[DD-PBE0 on HSE06 geometries] diamond cubic Si (Fd-3m), interstitial Si, charge +1, spin 1/2, about C3v symmetry, nucleus: Si with 5 Si at 2.35 to 2.52 Å, 2.52 Å from the atom with the most spin, mean of 3 alike (remark: this charge is never the stable one): Voronoi spin population of the atom = 0.032 electrons